DFT results

Task: estimate the r2SCAN+rVV10 result for titanyl nitrate (space group Cmc2₁).
Answer: theoretical electronic band gap 2.39 eV

Task: estimate the r2SCAN+rVV10 result for Ga₂Ta₃ (space group P4/mbm).
Answer: theoretical electronic band gap 0.00 eV